a-InGaZnO4 model prepared by cooling at 270 K/ps, In atom (neighbours O at 2.07, 2.10, 2.13, 2.13 and 2.17 Å; nearest metal Ga at 3.10 Å; 5.12 Å from the defect) at an O vacancy holding one H (charge 0; as H on metal; the missing O was bonded to 1 In, 1 Ga and 2 Zn; nearest metals Ga at 1.8 Å, Zn at 1.9 Å, Zn at 2.2 Å, In at 2.4 Å and Zn at 3.4 Å) | HSE06 on r²SCAN geometries (remark: not checked against measurements; a learned potential made the glass; it may ionize in a larger cell; this method's Ga and In couplings were 30 to 70% too small in two measured radicals; the isotropic part lacks core polarization; this form is never the stable one in HSE06) | A_iso(¹¹⁵In) 124 MHz | smallest-magnitude eigenvalue of the In-115 hyperfine matrix 122 MHz | ¹¹⁵In hyperfine coupling tensor principal component (intermediate in magnitude) 122 MHz | principal value of A(¹¹⁵In) with the largest magnitude 127 MHz